Within HSE03, W3NbS5Te3 (#156) is found to have a density of states within about 0.4 eV of the Fermi level of 0.237 states/eV per atom.
Within rVV10, substitutional Bi on the Se site (next to 2 Ti and 1 Zr) in ordered Zr0.5Ti0.5Se2 (#10) (Bi doping level: 12.5%) is found to have a density of states within about 0.4 eV of the Fermi level of 0.475 states/eV per atom.
Within rVV10, ordered ZrPtGa0.5Al0.5 (#187) is found to have a density of states within about 0.4 eV of the Fermi level of 0.671 states/eV per atom.
A neutral W vacancy in W4MoO12 (I4/mmm) (34-atom cell) was studied in HSE06 hybrid DFT, where its density of states within about 0.4 eV of the Fermi level equals 0.141 states/eV per atom, its spin polarisation near the Fermi level equals 6.62 % and its largest spin moment on one atom equals 1.475 μB.
the strontium palladium phosphide Sr2Pd4P3 (#119) was studied in DFT (PBEsol), where its density of states within about 0.4 eV of the Fermi level equals 0.440 states/eV per atom.
ordered MoVS0.5Te3.5 (#156) was studied in r2SCAN+rVV10, where its density of states within about 0.4 eV of the Fermi level equals 0.344 states/eV per atom, its spin polarisation near the Fermi level equals 26.40 % and its largest spin moment on one atom equals 1.359 μB.
Within r2SCAN meta-GGA, substitutional Zr on the La site in LaYSbBi (#160) (Zr doping level: 25%) is found to have a density of states within about 0.4 eV of the Fermi level of 0.264 states/eV per atom.
Substitutional Cu on the Rh site in zirconium rhodium arsenide ZrRhAs (#62) (Cu doping level: 12.5%) was studied in HSE06 hybrid DFT, where its density of states within about 0.4 eV of the Fermi level equals 0.285 states/eV per atom.
Within DFT-LDA, substitutional Bi on the Si site in iridium silicide Ir3Si (#140) (Bi doping level: 25%) (remark: doubtful: the average over energy may be far from the value at the Fermi level itself, and can even change the other way) is found to have a density of states within about 0.4 eV of the Fermi level of 0.601 states/eV per atom.
Within DFT (PBEsol), VPd4Cu3 intermetallic (#51) is found to have a density of states within about 0.4 eV of the Fermi level of 0.786 states/eV per atom.
Within r2SCAN meta-GGA, substitutional Ta on the Mo site in titanium vanadium molybdenum nitride TiV2MoN4 (#156) (substitution level 1/4) is found to have a density of states within about 0.4 eV of the Fermi level of 0.422 states/eV per atom.
Within r2SCAN meta-GGA, Ta4BP (#97) is found to have a density of states within about 0.4 eV of the Fermi level of 0.438 states/eV per atom and an energy of mixing from Ta2B and Ta2P in the I4/mcm structure of -25.95 meV/atom.
Pb substituting for Al in ZrCo2Al (Fm-3m) (1 in 8) was studied in DFT-LDA, where its density of states within about 0.4 eV of the Fermi level equals 0.730 states/eV per atom, its spin polarisation near the Fermi level equals 12.98 %, its net spin moment of the cell equals 7.681 μB and its largest spin moment on one atom equals 0.579 μB.
Within r2SCAN+D3(BJ), Sc substituting for Ti in TiTaW4 (Cmmm) (1 in 6) is found to have a density of states within about 0.4 eV of the Fermi level of 0.696 states/eV per atom.
Within HSE06 hybrid DFT, a neutral Ir-site vacancy (5-fold site) in lanthanum iridium nickel phosphide La2Ir3NiP4 (#115) (40-atom host supercell) is found to have a density of states within about 0.4 eV of the Fermi level of 0.338 states/eV per atom.
Substitutional Y on the Ti site (site 2 of 2) in D024 Pt3Ti (substitution level 1/12) was studied in r2SCAN+rVV10, where its density of states within about 0.4 eV of the Fermi level equals 0.443 states/eV per atom.
Within r2SCAN+SOC, neutral antisite Sb on the Au sublattice in gold silver antimonide AuAgSb (#216) (24-atom host supercell) is found to have a density of states within about 0.4 eV of the Fermi level of 0.331 states/eV per atom.
Within HSE06 hybrid DFT, a neutral Ta-site vacancy in hafnium tantalum silicide HfTa2Si2 (#127) (30-atom host supercell) is found to have a density of states within about 0.4 eV of the Fermi level of 0.247 states/eV per atom.
Within vdW-DF, P substituting for B (site 2 of 3) in Mg2Al3B10 (P6/mmm) (10% P) is found to have a density of states within about 0.4 eV of the Fermi level of 0.130 states/eV per atom.
Y6AuSe5 (C2/m) was studied in r2SCAN meta-GGA, where its density of states within about 0.4 eV of the Fermi level equals 0.351 states/eV per atom.
Within r2SCAN meta-GGA, substitutional Sn on the vanadium site in vanadium tungsten nitride V2W3N5 (#187) (substitution level 1/8) (remark: doubtful: the cells may differ in a second way, such as a distortion that only some of them made, so their differences needn't come from the stated change) is found to have a density of states within about 0.4 eV of the Fermi level of 0.390 states/eV per atom.
Neutral antisite Ga on the Pt sublattice in Zr2PtGa3 intermetallic (#194) (36-atom host supercell) was studied in HSE06 hybrid DFT, where its density of states within about 0.4 eV of the Fermi level equals 0.544 states/eV per atom.
Within DFT (PBEsol), a neutral Sb-site vacancy in TiSbTe (#12) (30-atom host supercell) is found to have a density of states within about 0.4 eV of the Fermi level of 0.433 states/eV per atom.
Substitutional P on the Te site (site 2 of 2) in Y4SiSbTe2 (#10) (P doping level: 12.5%) was studied in DFT (PBEsol), where its density of states within about 0.4 eV of the Fermi level equals 0.252 states/eV per atom.